r2SCAN ΔSCF gives an In atom (neighbours O at 2.08, 2.15, 2.19, 2.24 and 2.30 Å; nearest metal Zn at 3.08 Å; 2.65 Å from the defect) at interstitial H (charge +1; as a hydroxyl; nearest metals Zn at 2.4 Å, In at 2.6 Å, In at 2.7 Å, Zn at 2.9 Å and Zn at 3.0 Å) in amorphous InGaZnO4 (cooled at 3 K/ps) (remark: not checked against measurements; a learned potential made the glass; without the cell's charged background, about 0.2 eV higher per unit of positive charge) a core-level In 3d binding-energy shift (relative to its element's mean in the defect-free film) of 0.48 eV.
LAK ΔSCF on r2SCAN geometries predicts that an In atom (neighbours O at 2.08, 2.16, 2.17, 2.21 and 2.26 Å; H at 1.98 Å; nearest metal In at 3.30 Å; 1.98 Å from the defect) at an O vacancy holding one H (charge +1; as H on metal; the missing O was bonded to 3 In; nearest metals In at 2.0 Å, In at 2.2 Å, In at 2.5 Å, In at 3.2 Å and In at 3.7 Å) in In2O3 (amorphous) (remark: not checked against measurements; a learned potential made the glass; without the cell's charged background, about 0.2 eV higher per unit of positive charge) has a core-level In 3d binding-energy shift (relative to its element's mean in the defect-free film) of -0.16 eV.